First-principles data

Formula; Case; Functional; Remark; Result
amorphous SiO2 surface with 4.1 OH groups per square nanometer; "reaction O-H* + O-SiHMe(OEt)* → (O)2SiHMe* + EtOH (later ligand exchange; following O-H* + SiHMe(OEt)2 → O-SiHMe(OEt)* + EtOH; the grafted Si is bonded to one O of the surface), slab area 1.45 nm² per cell"; r2SCAN+rVV10; "one patch of a glass that a learned potential made; the reference surface relaxed to a lower form; charges from the smooth valence density"; Bader charge of the reacting Si atom at the transition state 2.98 e
β-Si3N4(0001) with surface Si-H and NH densities of 6.0 and 6.0 nm⁻²; etch step (*N)2(*NH)SiH + H2O(g) → (*N)2SiH(OH)···*NH2 (H2O adding across the Si-N back bond (to *NH)), supercell cross-section 1.50 nm²; r2SCAN+rVV10; charges from the smooth valence density; "Bader charge of the reacting Si atom at the transition state 3.02 e; Bader charge of the reacting N atom at the transition state -1.85 e; Bader charge of the reacting O atom at the transition state -1.40 e; Bader charge of the reacting H atom at the transition state 0.58 e"